Relaxed structures from a DFT study of these cases:
- MoCl5 adsorbed on a full inhibitor layer of butanethiol (bound by BuSH → C4H9S* + ½ H2; 6.1 per nm²) on bare W(110)
- the reaction [C4H9S]* + MoCl5 → Cl* + [C4H9S]MoCl4 at a full inhibitor layer of butanethiol (bound by BuSH → C4H9S* + ½ H2; 6.1 per nm²) on bare W(110)
- the reaction MoCl5 → MoCl4* + Cl* at a full inhibitor layer of butanethiol (bound by BuSH → C4H9S* + ½ H2; 6.1 per nm²) on bare W(110)
- MoCl5 adsorbed on a full inhibitor layer of butanethiol (bound by BuSH → C4H9S* + ½ H2; 6.1 per nm²), less one molecule per cell, on bare W(110)
- the reaction MoCl5 → MoCl5* (between the inhibitors) at a full inhibitor layer of butanethiol (bound by BuSH → C4H9S* + ½ H2; 6.1 per nm²), less one molecule per cell, on bare W(110)
- the reaction [C4H9S]* + MoCl5 → Cl* + [C4H9S]MoCl4 at a full inhibitor layer of butanethiol (bound by BuSH → C4H9S* + ½ H2; 6.1 per nm²), less one molecule per cell, on bare W(110)

They can include metastable forms and reference structures, such as a clean host or a free molecule. Learned potentials proposed many of the starting structures, and made any amorphous part.

A slab (C32Cl5H72MoS8W84, net moment 0.8 μB), relaxed in r2SCAN+rVV10 with the first 42 atoms held:
202
Lattice="12.9382 0 0 -5.9863 11.47 0 0 0 30" pbc="T T F"
W 3.862 0.273 6
W 11.586 0.819 6
W 6.373 1.365 6
W 1.159 1.912 6
W 8.883 2.458 6
W 3.669 3.004 6
W -1.545 3.55 6
W 6.179 4.096 6
W 0.965 4.643 6
W 8.69 5.189 6
W 3.476 5.735 6
W -1.738 6.281 6
W 5.986 6.827 6
W 0.772 7.374 6
W 8.497 7.92 6
W 3.283 8.466 6
W -1.931 9.012 6
W 5.793 9.558 6
W 0.579 10.104 6
W -4.635 10.651 6
W 3.09 11.197 6
W 0 0 8.235
W 7.724 0.546 8.235
W 2.51 1.092 8.235
W 10.235 1.639 8.235
W 5.021 2.185 8.235
W -0.193 2.731 8.235
W 7.531 3.277 8.235
W 2.317 3.823 8.235
W 10.042 4.37 8.235
W 4.828 4.916 8.235
W -0.386 5.462 8.235
W 7.338 6.008 8.235
W 2.124 6.554 8.235
W -3.09 7.101 8.235
W 4.635 7.647 8.235
W -0.579 8.193 8.235
W 7.145 8.739 8.235
W 1.931 9.285 8.235
W -3.283 9.832 8.235
W 4.441 10.378 8.235
W -0.772 10.924 8.235
W -1.74 6.283 10.434
W 3.271 8.464 10.435
W 3.109 11.184 10.435
W 3.879 0.275 10.492
W 11.589 0.814 10.461
W 6.373 1.358 10.486
W 1.154 1.908 10.468
W 8.874 2.468 10.454
W 3.66 3.016 10.46
W -1.537 3.564 10.456
W 6.156 4.063 10.493
W 0.962 4.648 10.483
W 8.668 5.176 10.465
W 3.46 5.732 10.475
W 5.99 6.832 10.469
W 0.769 7.374 10.496
W 8.498 7.938 10.482
W -1.936 9.02 10.469
W 5.801 9.57 10.491
W 0.568 10.101 10.474
W -4.632 10.634 10.5
W 7.744 0.54 12.571
W 2.532 1.15 12.598
W 10.256 1.637 12.586
W -0.208 2.73 12.617
W 10.045 4.393 12.644
W 4.844 4.925 12.638
W 7.292 5.909 12.589
W -3.15 7.052 12.592
W 4.64 7.618 12.622
W -0.572 8.194 12.615
W 4.452 10.337 12.643
W 2.297 3.825 12.696
W -0.429 5.431 12.75
W 2.16 6.615 12.725
W 1.969 9.327 12.68
W -3.28 9.879 12.723
W 5.003 2.167 12.778
W 7.593 3.254 12.789
W 7.121 8.669 12.794
W -0.784 10.872 12.765
W -5.967 11.451 12.767
S 11.212 0.4 14.401
S 6.691 1.612 14.432
S -4.018 8.322 14.408
S 3.972 3.628 14.514
S -4.182 11.451 14.546
S 0.402 4.015 14.563
S 9.15 3.691 14.75
S 5.865 7.442 14.661
Cl -1.107 6.948 14.771
Mo 0.709 8.565 14.884
Cl 2.549 10.083 15.076
Cl 2.185 6.684 15.176
Cl -0.927 10.397 15.199
H 9.159 5.923 15.626
H 7.56 5.205 15.743
H 4.749 9.323 15.652
H 3.35 1.258 15.847
C 8.623 5.027 15.927
C 2.311 0.988 16.044
H 1.711 1.901 15.992
H 5.634 4.602 15.973
H 4.131 5.517 15.953
H -0.325 1.121 16.136
H -1.459 4.181 16.086
C 4.55 4.52 16.055
C 5.438 8.592 16.063
C 11.75 0.459 16.168
C 7.011 1.885 16.245
C -4.227 8.416 16.247
H 8.1 1.853 16.282
C -0.407 3.945 16.264
H 6.367 9.086 16.333
H 6.692 2.912 16.426
H 7.92 7.685 16.432
H -4.629 9.419 16.395
H 6.117 10.924 16.383
H -0.335 2.906 16.585
H 10.377 1.929 16.908
H 0.098 5.912 17.006
H -2.624 7.175 17
H 3.876 7.461 16.999
H -2.233 8.874 16.96
H 0.782 11.369 17.045
H 5.314 0.869 17.126
H 9.858 0.265 17.182
C 6.403 0.911 17.229
C 10.73 0.928 17.178
H 3.048 3.469 17.159
H 1.348 4.72 17.23
C -3.044 8.171 17.158
C 2.15 0.23 17.346
C 4.071 3.822 17.312
C 0.263 4.865 17.266
C 4.849 7.883 17.262
C 8.893 4.658 17.386
Cl 0.671 8.577 17.405
H -3.118 10.875 17.368
H -4.837 11.259 17.408
H 4.676 2.929 17.495
H 9.097 3.585 17.479
H 5.496 7.051 17.558
H 9.798 5.166 17.736
H 6.869 4.394 18.011
H 7.42 6.046 18.116
H 4.069 9.691 18.109
C 7.725 5.01 18.299
H 3.377 5.548 18.379
C 4.669 8.836 18.44
H -0.657 1.596 18.501
H 1.697 1.99 18.491
C 4.097 4.739 18.535
C 11.399 0.949 18.554
C 2.36 1.12 18.566
H 3.378 1.515 18.554
H 5.073 5.223 18.613
C -3.513 8.299 18.609
C 6.771 1.325 18.652
H 7.859 1.426 18.722
C -0.223 4.621 18.695
H -1.314 4.718 18.733
H 5.65 9.227 18.737
H 8.626 7.574 18.798
H -3.967 9.284 18.755
H 5.787 11.416 18.779
H 6.363 2.32 18.871
H -0.007 3.586 18.99
H 0.241 6.62 19.388
H 2.988 7.833 19.354
H -1.563 8.79 19.423
H 10.097 2.416 19.473
H -1.971 7.086 19.52
H 0.7 10.796 19.478
H 5.186 0.231 19.646
C -2.385 8.093 19.607
C 3.985 8.182 19.634
C 6.276 0.318 19.681
C 10.493 1.419 19.679
H 1.497 5.442 19.726
C 0.416 5.585 19.687
H 9.648 0.739 19.814
H 2.805 3.563 19.831
C 3.798 4.017 19.841
C 8.024 4.811 19.776
C 2.115 0.399 19.884
H -4.886 11.465 19.931
H 4.523 3.221 20.031
H 8.268 3.768 19.99
H 4.56 7.328 20
H -3.176 11.037 20.013
H 8.873 5.424 20.091
H 7.167 5.084 20.397
H 3.873 8.888 20.46
H 11.035 1.467 20.626
H -2.734 8.225 20.634
H 6.554 0.612 20.695
H 2.247 1.075 20.731
H 3.834 4.71 20.685
H 0.023 5.439 20.695

A slab (C28ClH63S7W84), relaxed in r2SCAN+rVV10 with the first 42 atoms held:
183
Lattice="12.9382 0 0 -5.9863 11.47 0 0 0 30" pbc="T T F"
W 3.862 0.273 6
W 11.586 0.819 6
W 6.373 1.365 6
W 1.159 1.912 6
W 8.883 2.458 6
W 3.669 3.004 6
W -1.545 3.55 6
W 6.179 4.096 6
W 0.965 4.643 6
W 8.69 5.189 6
W 3.476 5.735 6
W -1.738 6.281 6
W 5.986 6.827 6
W 0.772 7.374 6
W 8.497 7.92 6
W 3.283 8.466 6
W -1.931 9.012 6
W 5.793 9.558 6
W 0.579 10.104 6
W -4.635 10.651 6
W 3.09 11.197 6
W 0 0 8.235
W 7.724 0.546 8.235
W 2.51 1.092 8.235
W 10.235 1.639 8.235
W 5.021 2.185 8.235
W -0.193 2.731 8.235
W 7.531 3.277 8.235
W 2.317 3.823 8.235
W 10.042 4.37 8.235
W 4.828 4.916 8.235
W -0.386 5.462 8.235
W 7.338 6.008 8.235
W 2.124 6.554 8.235
W -3.09 7.101 8.235
W 4.635 7.647 8.235
W -0.579 8.193 8.235
W 7.145 8.739 8.235
W 1.931 9.285 8.235
W -3.283 9.832 8.235
W 4.441 10.378 8.235
W -0.772 10.924 8.235
W -1.526 3.537 10.441
W 5.968 6.846 10.442
W 3.864 0.269 10.47
W 11.579 0.829 10.459
W 6.394 1.354 10.471
W 1.178 1.913 10.479
W 8.876 2.462 10.477
W 3.679 2.993 10.472
W 6.185 4.097 10.48
W 0.966 4.633 10.48
W 8.69 5.201 10.467
W 3.466 5.723 10.494
W -1.753 6.289 10.468
W 0.778 7.368 10.47
W 8.489 7.915 10.469
W 3.267 8.459 10.463
W -1.938 8.995 10.473
W 5.785 9.556 10.479
W 0.575 10.092 10.482
W -4.642 10.64 10.483
W 3.089 11.202 10.49
W 2.516 1.097 12.64
W 10.084 4.388 12.586
W 4.864 4.935 12.625
W -0.417 5.428 12.628
W 7.324 6.009 12.619
W 2.111 6.614 12.646
W 1.864 9.248 12.641
W -3.3 9.814 12.644
W 4.46 10.389 12.607
W -0.773 10.922 12.644
W 6.954 11.439 12.631
W 7.776 0.606 12.672
W 10.25 1.606 12.695
W 5.035 2.151 12.656
W -0.183 2.727 12.661
W 7.541 3.232 12.688
W 4.599 7.601 12.676
W -0.627 8.184 12.678
W 7.116 8.723 12.705
W 2.313 3.785 12.766
W -3.088 7.124 12.765
S 8.525 4.882 14.355
S 4.133 3.42 14.506
S 1.129 5.202 14.493
S -4.395 11.083 14.471
Cl 0.941 10.752 14.615
S 11.714 1.83 14.689
S 5.698 8.301 14.716
S -1.721 7.502 14.8
H 4.63 10.572 14.79
H 1.916 1.797 15.516
H -1.736 4.059 15.518
H -1.902 9.823 15.48
C 5.007 9.81 15.514
H 4.787 5.427 15.738
H 1.306 7.29 15.683
H 6.01 4.141 15.79
C 2.107 0.779 15.867
C 4.948 4.359 15.911
C 1.641 6.282 15.938
H 8.171 7.248 15.901
H 3.054 9.043 15.924
H 3.184 0.64 15.993
C -1.354 3.148 15.985
H 2.733 6.268 15.964
C -2.141 8.875 15.97
H 5.847 10.31 16.006
H -3.221 8.84 16.141
C 8.667 5.196 16.19
H -0.317 3.336 16.281
H 9.74 5.317 16.35
H 6.831 6.278 16.439
H 9.176 0.031 16.522
C 3.892 9.474 16.484
C 7.903 6.434 16.584
H 8.32 4.29 16.692
H 0.242 0.547 16.886
H 9.716 2.57 16.873
H -0.293 8.724 17.047
C 1.31 0.454 17.113
H -0.082 5.848 17.128
C 10.768 2.667 17.167
C 4.402 3.885 17.24
C 1.007 5.767 17.213
H 4.234 8.703 17.187
C 3.441 10.716 17.244
H 4.536 2.8 17.321
H 3.322 4.066 17.282
H 1.228 4.699 17.336
C -1.368 8.701 17.263
H 11.091 1.655 17.436
H -4.503 10.882 17.401
H 1.393 10.116 17.58
H -1.571 7.708 17.686
H 7.52 8.899 17.687
H 4.285 11.096 17.831
H -1.416 10.753 17.903
H 1.484 2.411 17.989
C 8.175 6.863 18.023
H -2.251 4.603 18.131
H -3.696 7.085 18.14
C 2.255 10.457 18.158
C 1.659 1.369 18.283
H 4.972 5.662 18.312
H 1.305 7.593 18.31
C -1.713 9.772 18.293
C 10.903 3.562 18.395
H 6.158 4.375 18.381
C 5.081 4.576 18.418
C 1.493 6.524 18.444
H 6.278 7.856 18.363
C 7.346 8.086 18.396
H -2.801 9.808 18.419
H 2.731 1.29 18.502
H 2.581 6.413 18.53
H -0.991 3.55 18.728
H 7.955 6.038 18.711
H 1.957 11.359 18.697
H 2.488 9.686 18.899
H 8.94 3.172 19.225
H -0.223 1.129 19.331
H 7.583 8.45 19.398
C 0.849 1.039 19.529
C 9.989 3.121 19.53
C -1.056 9.524 19.645
H 0.031 9.478 19.553
C 0.815 6.036 19.718
H -0.268 6.166 19.654
H 10.194 2.086 19.817
C 4.512 4.122 19.755
H 3.441 4.332 19.812
H 1.037 0.013 19.855
H 4.644 3.046 19.889
H 1.007 4.971 19.88
H -1.392 8.574 20.069
H 1.093 1.705 20.359
H 10.111 3.746 20.416
H -1.298 10.313 20.359
H 4.997 4.627 20.592
H 1.168 6.579 20.596
